Simulation summary

| formula | theory | EFG tensor eigenvalue Vzz for Pr [×10²¹ V/m²] | EFG tensor eigenvalue Vzz for Ni [×10²¹ V/m²] | asymmetry parameter of the electric field gradient at Ni | magnitude of the Ni quadrupole coupling constant [MHz] | maximum nickel nuclear quadrupole resonance (NQR) frequency [MHz] |
|---|---|---|---|---|---|---|
| C15 PrNi2 | DFT (r2SCAN) | 0.00 | -2.59 | 0.00 | 10.2 | 5.08 |